Simulation summary

ZrSe2 monolayer supported on a polar α-In2Se3-like Al2Se3 monolayer, 1×1 overlayer on a 1×1 polar substrate strained to fit, tetrahedral side up, substrate P↑ (toward ZrSe2); optB86b-vdW (remark: not checked against measurements; rough, as the gap is nearly or fully closed); electrostatic potential step ΔV (upper minus lower vacuum) 1.273 V